Computed values

Calculations on ordered BaSr0.5Ca3.5Zn (I4mm) with BEEF-vdW yield a DOS near EF (about ±0.4 eV) of 1.220 states/eV per atom.

With r2SCAN+SOC, we obtain for Zr8Pt2AgAu (I4/mmm) a DOS near EF (about ±0.4 eV) of 0.597 states/eV per atom.